[DFT (r2SCAN)] Al2Th2C3 (Pnnm, no. 58): atomic volume = 15.8 Å³ per atom
[DFT (r2SCAN)] Li2SiS3 (Imm2, no. 44): heat of formation = -1.18 eV/atom
[DFT (r2SCAN)] BeKB3N4 (Pmma, no. 51), temperature: 300: r2SCAN-BTE phonon thermal conductivity at 300 K, maximised over all directions = 33.23 W/(m·K), isotopically pure average lattice thermal conductivity at 300 K (r2SCAN, BTE) = 25.06 W/(m·K), Γ_4ph/Γ_total of heat-carrying phonons at 300 K (r2SCAN, BTE) = 10 %, r2SCAN BTE mean free path Λ50 at 50% thermal conductivity accumulation at 300 K = 20.4 nm
[r2SCAN+rVV10] AlThBaP3 (Cmcm, no. 63): atomic volume = 26.8 Å³ per atom
[DFT (r2SCAN)] GaZn2SbN4 (Pc, no. 7): ρ = 6.31 g cm⁻³, E_coh per atom = 3.60 eV/atom
[DFT (PBEsol)] AgPtSc2 (Fm-3m, no. 225): atomic volume = 18.1 Å³ per atom
[hybrid DFT (HSE06)] CrVO4-type InPO4 (Cmcm): calculated band gap Eg = 4.53 eV [measured: band gap 4.5 eV (orthorhombic)]
[DFT (r2SCAN)] ZnAl (R-3m): ⟨ε2^inter⟩ (λ = 800–2500 nm) = 120.4, ⟨σ_abs⟩/V over the 700–1350 nm band for a small sphere in H₂O = 0.9 μm² per μm³, ⟨σ_abs⟩/V over the 400–700 nm band for a small sphere in H₂O = 3.4 μm² per μm³